{"formula": "Bi₂O₈TiW", "sg": "C2", "case": "nitrogen-on-oxygen substitution (NO) (site 4 of 4), 12.5% N doping", "xc": "DFT-PBE", "cell length a [Å]": 7.199, "lattice constant b [Å]": 11.61, "c-axis lattice parameter [Å]": 5.107, "average nearest-neighbor distance at the doped site [Å]": 2.002, "change in average atomic volume [%]": 2.992}
{"formula": "AlSi₃W₂(110)", "sg": "P4mm", "case": "9.1 Å thick film", "xc": "PET-OMAD-S (machine-learned potential)", "γ_surf [J/m²]": 2.40}
{"formula": "CSi₇Sn₂", "sg": "P1", "case": "neutral carbon-on-tin antisite defect (CSn) (site 1 of 2), 30-atom host supercell, chemical potentials taken from the elemental phases", "xc": "PET-OMat-S (machine-learned potential)", "defect formation energy [eV]": 0.88}
{"formula": "Cd₃Li", "sg": "Pm3̄m", "xc": "DFT-PBE", "B0 [GPa]": 39}
{"formula": "Pd₃PtRu₂Si₃", "sg": "Amm2", "xc": "DFT-PBE", "remark": "doubtful: it includes the strain energy of another functional's geometry", "enthalpy of formation [eV atom⁻¹]": -0.50}
{"formula": "NiRuSi₄", "sg": "P4/mmm", "xc": "PW91", "electronic DOS in a window of about ±0.2 eV centered on the Fermi energy [states/eV per atom]": 0.355}
{"formula": "O₃SnZn", "sg": "C2/m", "xc": "DFT-PBE", "enthalpy of formation [eV atom⁻¹]": -1.49}
{"formula": "δ-H₂Ti(111)", "sg": "Fm3̄m", "case": "23.0 Å thick film", "xc": "DFT-PBE", "γ_surf [J/m²]": 1.27}
{"formula": "N₅Ti₈", "sg": "P4̄m2", "xc": "DFT (r2SCAN)", "cell length a [Å]": 4.187, "c-axis lattice parameter [Å]": 8.595}
{"formula": "Au₃Cu", "sg": "P4/mmm", "case": "cadmium-on-copper substitution (CdCu), 1 in every 8 substituted", "xc": "PBE+D3(BJ)", "remark": "doubtful: it includes the strain energy of another functional's geometry", "ΔE_sub [eV]": -0.04}
{"formula": "OZn", "sg": "R3m", "case": "neutral zinc vacancy defect (VZn), +1% biaxial (111) strain, 32-atom supercell, O-rich conditions", "xc": "DFT-PBE", "defect formation energy [eV]": 2.43}
{"formula": "As₃Ga₂In", "sg": "P2₁", "case": "silicon-on-gallium substitution (SiGa) (site 1 of 2), 1 in every 8 substituted", "xc": "PET-OMat-S (machine-learned potential)", "ΔE_sub [eV]": 0.97}